formula	case	theory	remark	result
amorphous In-Ga-Zn oxide (In:Ga:Zn = 1:3:6)	Zn atom (bonded to 4 O; 3.64 Å from the defect) at interstitial H (charge -1; as a hydroxyl; nearest metals Ga at 2.5 Å, Zn at 2.5 Å, In at 3.0 Å, In at 3.0 Å and Ga at 3.0 Å)	LAK on r2SCAN geometries	such values missed their lab check; a learned potential made the glass; it may ionize in a larger cell; metals trap two of the electrons, and in HSE06 such forms are almost never as stable as charge +1; the sign means little, as η is near 1	quadrupole coupling C_Q of ⁶⁷Zn -12.6 MHz
a-InGaZnO (In:Ga:Zn = 1:2:1)	Zn atom (bonded to 5 O; 3.34 Å from the defect) at an O vacancy holding two H (charge 0; as two H on metals; the missing O was bonded to 2 Ga and 1 Zn; nearest metals Ga at 1.7 Å, Zn at 2.6 Å, Ga at 2.6 Å, Ga at 3.1 Å and Ga at 3.1 Å)	LAK on r2SCAN geometries	such values missed their lab check; a learned potential made the glass; includes a lasting rearrangement of the glass	quadrupole coupling C_Q of ⁶⁷Zn 23.9 MHz
amorphous In-Ga-Zn oxide (In:Ga:Zn = 1:1:2)	Zn atom (bonded to 4 O; to 3 O without the defect; 2.48 Å from the defect) at interstitial H (charge -1; as a hydroxyl; nearest metals Zn at 2.4 Å, Zn at 2.5 Å, Zn at 2.5 Å, Ga at 2.5 Å and Zn at 2.9 Å)	LAK on r2SCAN geometries	such values missed their lab check; a learned potential made the glass; it may ionize in a larger cell; metals trap two of the electrons, and in HSE06 such forms are almost never as stable as charge +1	quadrupole coupling C_Q of ⁶⁷Zn 24.4 MHz
amorphous In-Zn oxide (In:Zn = 1:5)	Zn atom (with a share of the trapped electrons; neighbours O at 1.90, 2.10 and 2.14 Å; nearest metal Zn at 2.44 Å; 2.01 Å from the defect) at an O vacancy (charge 0; the missing O was bonded to 1 In and 3 Zn; nearest metals Zn at 1.5 Å, Zn at 2.0 Å, Zn at 2.4 Å, In at 2.5 Å and Zn at 3.1 Å)	r2SCAN	such values missed their lab check; a learned potential made the glass	quadrupole coupling C_Q of ⁶⁷Zn -22.0 MHz; field-gradient asymmetry η 0.51
a-InGaZnO (In:Ga:Zn = 3:1:1)	Zn atom (bonded to 4 O; 3.05 Å from the defect) at an O vacancy (charge +2; the missing O was bonded to 3 In; nearest metals In at 2.4 Å, In at 2.5 Å, In at 3.0 Å, Zn at 3.1 Å and In at 3.2 Å)	LAK on r2SCAN geometries	such values missed their lab check; a learned potential made the glass	quadrupole coupling C_Q of ⁶⁷Zn -27.3 MHz
amorphous In-Zn mixed oxide with a molar In-to-Zn ratio of 1:2	Zn atom (bonded to 4 O; 3.92 Å from the defect) at an O vacancy holding two H (charge +2; as one H on metal and a hydroxyl; the missing O was bonded to 2 In and 1 Zn; nearest metals Zn at 1.9 Å, In at 2.0 Å, In at 2.0 Å, In at 3.2 Å and Zn at 3.9 Å)	r2SCAN	such values missed their lab check; a learned potential made the glass	quadrupole coupling C_Q of ⁶⁷Zn 22.2 MHz; field-gradient asymmetry η 0.63
a-InGaZnO (In:Ga:Zn = 1:3:2)	Zn atom (bonded to 5 O; to 4 O without the defect; 3.75 Å from the defect) at interstitial H (charge -1; as H on metal; nearest metals Ga at 1.8 Å, Zn at 1.8 Å, Zn at 2.8 Å, In at 2.9 Å and Ga at 3.1 Å)	r2SCAN	such values missed their lab check; a learned potential made the glass; usually not the lowest form at this charge	quadrupole coupling C_Q of ⁶⁷Zn 22.8 MHz; field-gradient asymmetry η 0.15
a-InGaZnO (In:Ga:Zn = 3:1:2)	Zn atom (neighbours O at 1.91, 1.95 and 2.07 Å; H at 1.65 Å; nearest metal Zn at 2.72 Å; 1.65 Å from the defect) at an O vacancy with one H 2.8 Å away (charge -1; as H on metal; the missing O was bonded to 2 In, 1 Ga and 1 Zn; the metals nearest to the vacant site are In at 1.5 Å, In at 2.1 Å, Zn at 2.2 Å, Ga at 2.2 Å and Ga at 3.4 Å)	HSE06 on r2SCAN geometries	such values missed their lab check; a learned potential made the glass; metals trap two of the electrons, and in HSE06 such forms are almost never as stable as charge +1	quadrupole coupling C_Q of ⁶⁷Zn 27.8 MHz; field-gradient asymmetry η 0.27
amorphous In-Zn oxide (In:Zn = 2:1)	Zn atom (bonded to 4 O; 3.17 Å from the defect) at interstitial H (charge +1; as a hydroxyl; nearest metals In at 2.6 Å, In at 2.6 Å, In at 2.7 Å, Zn at 2.8 Å and Zn at 2.9 Å)	LAK on r2SCAN geometries	such values missed their lab check; a learned potential made the glass	quadrupole coupling C_Q of ⁶⁷Zn 8.3 MHz
glassy InGaZnO4	Zn atom (neighbours O at 1.94, 2.00 and 2.00 Å; H at 1.61 Å; nearest metal Ga at 2.81 Å; 1.61 Å from the defect) at an O vacancy with one H 2.2 Å away (charge -1; as H on metal; the missing O was bonded to 1 In, 1 Ga and 1 Zn; the metals nearest to the vacant site are In at 1.6 Å, Ga at 1.7 Å, Zn at 2.5 Å, Zn at 2.7 Å and Ga at 3.7 Å)	LAK on r2SCAN geometries	such values missed their lab check; a learned potential made the glass; metals trap two of the electrons, and in HSE06 such forms are almost never as stable as charge +1	quadrupole coupling C_Q of ⁶⁷Zn 17.8 MHz; field-gradient asymmetry η 0.71
amorphous In-Zn mixed oxide with a molar In-to-Zn ratio of 1:3	Zn atom (bonded to 4 O; 3.79 Å from the defect) (the lower in coupling of 2 such) at an O vacancy with one H 3.4 Å away (charge -1; as H on metal; the missing O was bonded to 4 Zn; the metals nearest to the vacant site are In at 1.8 Å, Zn at 1.9 Å, Zn at 1.9 Å, Zn at 2.7 Å and Zn at 3.1 Å)	r2SCAN	such values missed their lab check; a learned potential made the glass; it may ionize in a larger cell; metals trap two of the electrons, and in HSE06 such forms are almost never as stable as charge +1; the sign means little, as η is near 1	quadrupole coupling C_Q of ⁶⁷Zn -22.4 MHz; field-gradient asymmetry η 0.90
a-InGaZnO (In:Ga:Zn = 3:2:1)	Zn atom (bonded to 4 O and 1 H; to 5 O without the defect; 1.89 Å from the defect) at an O vacancy holding one H (charge +1; as H on metal; the missing O was bonded to 1 Ga and 3 Zn; nearest metals Ga at 1.8 Å, Zn at 2.1 Å, Zn at 2.4 Å, Zn at 2.5 Å and In at 3.2 Å)	r2SCAN	such values missed their lab check; a learned potential made the glass	quadrupole coupling C_Q of ⁶⁷Zn 25.6 MHz; field-gradient asymmetry η 0.33
amorphous Ga-Zn oxide (Ga:Zn = 1:5)	Zn atom (bonded to 5 O; to 4 O without the defect; 3.71 Å from the defect) at interstitial H (charge -1; as a hydroxyl; nearest metals Zn at 2.5 Å, Zn at 2.5 Å, Zn at 2.8 Å, Zn at 2.9 Å and Ga at 3.0 Å)	r2SCAN	such values missed their lab check; a learned potential made the glass; metals trap two of the electrons, and in HSE06 such forms are almost never as stable as charge +1; includes a lasting rearrangement of the glass	quadrupole coupling C_Q of ⁶⁷Zn 19.9 MHz; field-gradient asymmetry η 0.84
a-InGaZnO (In:Ga:Zn = 2:1:1)	Zn atom (bonded to 4 O; 2.53 Å from the defect) at interstitial H (charge +1; as a hydroxyl; nearest metals Zn at 2.5 Å, In at 2.6 Å, Zn at 2.7 Å, Ga at 2.9 Å and Zn at 2.9 Å)	HSE06 on r2SCAN geometries	such values missed their lab check; a learned potential made the glass; includes a lasting rearrangement of the glass	quadrupole coupling C_Q of ⁶⁷Zn 22.6 MHz
a-InGaZnO (In:Ga:Zn = 5:1:6)	Zn atom (neighbours O at 1.97, 1.97, 1.98 and 2.01 Å; nearest metal Zn at 2.84 Å; 2.41 Å from the defect) at interstitial H (charge +1; as a hydroxyl; nearest metals Zn at 2.4 Å, In at 2.5 Å, In at 2.6 Å, In at 2.7 Å and In at 3.0 Å)	LAK on r2SCAN geometries	such values missed their lab check; a learned potential made the glass; the structure isn't a minimum in HSE06	quadrupole coupling C_Q of ⁶⁷Zn 31.4 MHz; field-gradient asymmetry η 0.22
amorphous Ga-Zn mixed oxide with a molar Ga-to-Zn ratio of 1:1	Zn atom (bonded to 4 O; 3.34 Å from the defect) at an O vacancy holding one H (charge -1; as H on metal; the missing O was bonded to 2 Ga and 2 Zn; nearest metals Ga at 1.7 Å, Zn at 2.1 Å, Ga at 2.3 Å, Zn at 2.4 Å and Zn at 2.8 Å)	HSE06 on r2SCAN geometries	such values missed their lab check; a learned potential made the glass; it may ionize in a larger cell; metals trap two of the electrons	quadrupole coupling C_Q of ⁶⁷Zn -17.4 MHz